Simulation summary

Crystal, Space group, Case, Method, Remark, Result
dissociation of adsorbed CH2CC to adsorbed CH2 and C2 on N-terminated ε-TaN(10-11), -, -, RPBE//rev-vdW-DF2, -, activation barrier relative to the adsorbed reactant 1.47 eV
Sn6NiLu2, Cmmm, "relaxed using the r2SCAN functional, a the shortest axis and b the longest", LAK + Boltzmann transport with a constant mean free path, the same calculation in r2SCAN missed its lab check; so anisotropic that a polycrystal's value can lie far from the mean, apparent carrier concentration from the magnitude of the mean Hall coefficient at 295 K 1.67 ×10²² cm⁻³; Hall mobility μ_H at 295 K per nanometer of mean free path 1.97 cm² V⁻¹ s⁻¹
alpha-quartz SiO2, P3221, "(C_Si–Ge_Si) defect complex, charge +1, spin 1/2, about C1 symmetry, nucleus: Si with 4 O at 1.61 to 1.62 Å, 4.17 Å from the atom with the most spin", PBEsol on HSE06 geometries, -, spin density integrated over the atom's Voronoi cell 0.000 electrons
clean Ge(100)-p(2×2) with buckled dimers, -, surface Ge atom (bonded to 3 Ge; 0.8 Å below the surface's top heavy atom; one of 4 alike), r2SCAN+rVV10, -, shortest Ge-Ge bond distance 2.44 Å; length of the longest germanium–germanium bond 2.53 Å
a-InGaZnO4 with OH coverage of 6.9 nm⁻², -, "surface Zn atom (bonded to 3 O, and to Cl of the adsorbate; 0.6 Å below the adsorbate-free surface's top heavy atom) beside intact adsorbed ZnCl2, adsorption density 0.86 nm⁻²", HSE06 ΔSCF on r2SCAN+rVV10 geometries, "its lab check passed, but had no case like this; one small patch, and a learned potential made the glass; the surface is metastable, as it has a lower form; its calibration, in a metal, may not carry over; a bond of the surface opens", BE(Zn 2p3/2) relative to E_vac of the surface prior to adsorption (single-line experimental calibration) 1026.68 eV
alpha-Al2O3, R-3c, "(Mg_Al–H_i) defect complex, charge 0, C1 symmetry, atom: the defect's H, with 1 O and 1 Mg as neighbours", r2SCAN, -, "single-atom spring constant k_max along the stiffest direction with all other atoms clamped 33.2 eV/Å²; second-largest eigenvalue of the single-atom Hessian (all other atoms frozen) 6.64 eV/Å²; self-force constant along the softest principal axis with the rest of the lattice frozen 3.50 eV/Å²; ΔZPE (H − D, harmonic approximation) 94 meV"
nitrogen interstitial in the subsurface region of Ir(111), -, "1.7 nitrogen atoms per nm², in the most stable of the sites lying 2.15 to 4.3 Å under the surface", RPBE on rescaled rev-vdW-DF2 geometries, the same calculation in rev-vdW-DF2 missed its lab check on pure metals, "energy change on absorbing one nitrogen atom from NH3 gas, leaving 3/2 H2 in the gas phase (negative if energy is released) 3.99 eV; energy with respect to surface-adsorbed N 3.10 eV"
amorphous ternary oxide containing indium and zinc in a mole ratio of 1 to 1, -, "O atom (bonded to 1 In and 3 Zn; 2.61 Å from the defect) at an O vacancy holding one H (charge -1; as H on metal; the missing O was bonded to 4 In; nearest metals In at 1.9 Å, In at 2.1 Å, In at 2.3 Å, In at 2.6 Å and Zn at 3.1 Å)", LAK on r2SCAN geometries, "such values missed their lab check; a learned potential made the glass; it may ionize in a larger cell; metals trap two of the electrons, and in HSE06 such forms are almost never as stable as charge +1; the sign means little, as η is near 1", ¹⁷O NMR quadrupolar coupling parameter C_Q -1.95 MHz
the gas-phase dissociative ionization e⁻ + APTES → CH3CH2OSi(CH2CH2CH2)(OCH2CH3)2⁺ (rearranged) + NH2 + 2 e⁻, -, parent molecule: (3-aminopropyl)triethoxysilane, B2GP-PLYP-D3(BJ)//ωB97X-D3(BJ), not checked against measurements, thermodynamic threshold energy at 0 K 9.06 eV
reaction Al(Me-amd)(C2H5)* → Al(C2H5)* + Me-amd* on Al-terminated RuAl(100), -, "Me-amd: N,N'-dimethylacetamidinate", harmonic transition-state theory on RPBE//rev-vdW-DF2, -, log10 of the forward rate constant in s⁻¹ at 200 °C 9.0; log10 of the forward rate constant in s⁻¹ at 300 °C 9.9; log10 of the forward rate constant in s⁻¹ at 400 °C 10.6; log10 of the reverse reaction rate per site in s⁻¹ at unit coverages and 300 °C 9.0
gas-phase ion-pair formation e⁻ + InMe2(Me-amd) → InMe(Me-amd)⁺ + CH3⁻ + e⁻, -, "Me-amd: N,N'-dimethylacetamidinato", ωB97M-V//ωB97X-D3(BJ), not checked against measurements, thermodynamic threshold energy at 0 K 8.15 eV
gaseous V(OSiMe3)4, -, -, ωB97M-V//PBE0-D3(BJ), -, ground-state spin multiplicity (2S+1) 2